Simulation summary

VCrCSi (R3m, rhombohedral), tantalum at the vanadium position (Ta_V), with 25% tantalum by PBEsol => average DOS within approximately ±0.4 eV of the Fermi level 0.888 states/eV per atom, M_tot per cell 0.000 μB, maximum site-projected spin moment 0.000 μB
NaLiTi4O8 (F-43m, cubic) by PBEsol => average DOS within approximately ±0.4 eV of the Fermi level 0.330 states/eV per atom, energy of mixing ΔE_mix (reference states: LiTi2O4 and NaTi2O4, both in space group I41/amd) 7.469 meV/atom
NiAsSe (P2_13, cubic), neutral antisite nickel on the arsenic sublattice (Ni_As), calculated in a cell of 24 atoms by r²SCAN => average DOS within approximately ±0.4 eV of the Fermi level 0.510 states/eV per atom, spin polarization near E_F -9.63 %
Co2PtNi9 (P4/mmm) by PBE => average DOS within approximately ±0.4 eV of the Fermi level 1.441 states/eV per atom, spin polarization near E_F -66.36 %, maximum site-projected spin moment 1.778 μB
NbPS (Immm), neutral S-on-P antisite, 30-atom cell by r²SCAN => average DOS within approximately ±0.4 eV of the Fermi level 0.465 states/eV per atom
MgSn3Se4 (Pm-3m, cubic) by PBE => average DOS within approximately ±0.4 eV of the Fermi level 0.085 states/eV per atom, G_VRH 28.21 GPa, VRH Young's modulus 71.25 GPa, highest Gamma-point phonon wavenumber of the calculated cell 92.21 cm^-1, Hill-averaged Poisson ratio 0.263, longitudinal sound speed in the polycrystalline material 4.002 km/s
SrGaAl2As (P3m1, trigonal) by SCAN => average DOS within approximately ±0.4 eV of the Fermi level 0.218 states/eV per atom
Si2GeC (P-4m2, tetragonal) by PBEsol => average DOS within approximately ±0.4 eV of the Fermi level 0.197 states/eV per atom, highest Gamma-point phonon wavenumber of the calculated cell 616.0 cm^-1
WMoN2 (P3m1, trigonal), carbon at the nitrogen position (C_N) (next to 1 Mo and 3 W), on 1 of 18 sublattice sites by r2SCAN+SOC => average DOS within approximately ±0.4 eV of the Fermi level 0.627 states/eV per atom
HfTaS3Se (P3m1) by optB88-vdW => average DOS within approximately ±0.4 eV of the Fermi level 0.322 states/eV per atom
Ba2HfTaO6 (P4/mmm, tetragonal), nitrogen at the oxygen position (N_O) (next to 2 Ta), with 3.33% nitrogen by PBE => average DOS within approximately ±0.4 eV of the Fermi level 0.170 states/eV per atom
NbMoS4 (P-6m2, hexagonal), bismuth at the sulfur position (Bi_S) (next to 3 Mo), with 25% bismuth by PBE+D3(BJ) => average DOS within approximately ±0.4 eV of the Fermi level 0.622 states/eV per atom
HfTaPd2Si4 (Pm, monoclinic), platinum at the palladium position (Pt_Pd) (site 1 of 2), with 12.5% platinum and -1% equibiaxial strain parallel to (100) in the ordered crystal's frame by PBE => average DOS within approximately ±0.4 eV of the Fermi level 0.378 states/eV per atom
rock-salt InAs (Fm-3m) by PBE (remark: doubtful) => average DOS within approximately ±0.4 eV of the Fermi level 0.519 states/eV per atom
orthorhombic NiGe (Pnma) by r²SCAN => average DOS within approximately ±0.4 eV of the Fermi level 0.318 states/eV per atom
Ti4VCrC4 (P-1, triclinic), boron at the carbon position (B_C) (next to 2 Cr, 3 Ti and 1 V), on 1 of 12 sublattice sites by r²SCAN => average DOS within approximately ±0.4 eV of the Fermi level 0.523 states/eV per atom
PtPdGeSi (Pmc2_1, orthorhombic), neutral interstitial platinum (Pt_i), calculated in a cell of 32 atoms by optB88-vdW => average DOS within approximately ±0.4 eV of the Fermi level 0.271 states/eV per atom
ZrTa2C3 (P2/m), neutral Ta vacancy (site 1 of 3), 24-atom cell by PBEsol => average DOS within approximately ±0.4 eV of the Fermi level 0.238 states/eV per atom
Ga2Al2N3As (P3m1), neutral Al-on-As antisite, 32-atom cell by PBEsol => average DOS within approximately ±0.4 eV of the Fermi level 0.153 states/eV per atom
GeSi3C3Sn (P3m1, trigonal), indium at the silicon position (In_Si) (next to 3 C), on 1 of 12 sublattice sites by PBE => average DOS within approximately ±0.4 eV of the Fermi level 0.085 states/eV per atom
NbMoN2 (P-6m2) by r2SCAN+D3(BJ) => average DOS within approximately ±0.4 eV of the Fermi level 0.526 states/eV per atom
SrZrIn6 (P4/mmm, tetragonal), aluminum at the indium position (Al_In) (next to 8 In, 2 Sr and 2 Zr), with 16.7% aluminum by LAK => average DOS within approximately ±0.4 eV of the Fermi level 0.445 states/eV per atom
Zr3O (P6_322, hexagonal), tungsten at the zirconium position (W_Zr), on 1 of 18 sublattice sites by PBE => average DOS within approximately ±0.4 eV of the Fermi level 0.650 states/eV per atom
SnGe7Si2 (R3m) by r²SCAN => average DOS within approximately ±0.4 eV of the Fermi level 0.038 states/eV per atom
NbWMo2S8 (Pmm2, orthorhombic), iodine at the sulfur position (I_S) (site 4 of 4), on 1 of 16 sublattice sites by LDA => average DOS within approximately ±0.4 eV of the Fermi level 0.139 states/eV per atom
beta-MoTe2 by LDA => average DOS within approximately ±0.4 eV of the Fermi level 0.378 states/eV per atom
ZrMo3Te8 (Pm, monoclinic), bismuth at the tellurium position (Bi_Te) (site 3 of 8), on 1 of 16 sublattice sites by r2SCAN+rVV10 => average DOS within approximately ±0.4 eV of the Fermi level 0.469 states/eV per atom
HfPtSe4 (P-3m1, trigonal), lanthanum at the platinum position (La_Pt), on 1 of 4 sublattice sites by PBE+D3(BJ) (remark: doubtful) => average DOS within approximately ±0.4 eV of the Fermi level 0.260 states/eV per atom
Sr2ZnBi2 (Ibam, orthorhombic) by PBE => average DOS within approximately ±0.4 eV of the Fermi level 0.128 states/eV per atom
AuSn2Sb2 (P-1, triclinic), neutral antisite gold on the antimony sublattice (Au_Sb), calculated in a cell of 30 atoms by WC => average DOS within approximately ±0.4 eV of the Fermi level 0.396 states/eV per atom
Ge5C3 (Cm, monoclinic) by GFN1-xTB (tight binding) => average DOS within approximately ±0.4 eV of the Fermi level 0.173 states/eV per atom
In2GaNAs2 (P3m1, trigonal), neutral antisite indium on the gallium sublattice (In_Ga), calculated in a cell of 24 atoms by PBE => average DOS within approximately ±0.4 eV of the Fermi level 0.107 states/eV per atom